compound  space group  theory  mean atomic volume [Å^3/atom]
Sc2GeS  R-3m  DFT-HSE06  19
scandium platinum germanide ScPtGe  Pnma, no. 62  DFT-r2SCAN  17